We ran r2SCAN ΔSCF on r2SCAN+rVV10 geometries on a Si atom (bonded to F and 3 C) of intact adsorbed SiMe3F on bare Ru(0001) (coverage 0.99 per nm²) (remark: its lab check passed, but had no case like this; at best metastable, as a reacted form is lower; the hole is probably overscreened in this small cell) and found that its Fermi-referenced Si 2p3/2 XPS binding energy calibrated to a single measured peak is 101.56 eV.
When the etch step (*N)2(*NH)Si(CH3) + HF(g) + H2O(g) → (*N)2(*NH)SiF + CH4(g) + H2O(g) (HF replacing CH3, with H2O as the proton's relay) on NH$_2$/NH-terminated β-Si$_3$N$_4$(0001) (6.0 NH$_2$/nm², 6.0 NH/nm²) (1.50 nm² supercell) is calculated with HSE06-D3(BJ)//r2SCAN+rVV10 with a ωB97M-V cluster correction (remark: not checked against measurements), the combined adsorption energy E$_{ads}$ of both molecules in the pre-reaction complex (negative if favourable) is -1.20 eV, the ΔE$_{rxn}$ with reactants and products at infinite separation is -1.75 eV, the reaction energy from separated reactants to adsorbed products is -2.17 eV and the energy change on desorption of both gaseous product molecules is 0.42 eV.
We ran RPBE//rev-vdW-DF2 on the reaction Rh(EtCp)(cod)* + O* → Rh(cyclo[C(CHCH3)CHCHCHCH])(cod)* + OH* on Rh(111) (cod: 1,5-cyclooctadiene) (remark: this method puts whole depositions too far uphill) and found that its reaction energy with each species adsorbed separately is -0.26 eV.
We ran PBEsol on r2SCAN geometries on Ag substituted at the W position in non-crystalline W$_4$N (arithmetic mean over sites) (remark: not checked against measurements; a learned potential made the glass; only 2 sites gave a value; sites were chosen for an easy hop of the host's atom) and found that its energy gained on bringing a W vacancy from far away to a neighbouring site is 0.41 eV, its migration barrier into a neighboring W vacancy is 0.23 eV and its relative activation energy for vacancy hopping vs W (barrier difference less binding) is -1.01 eV.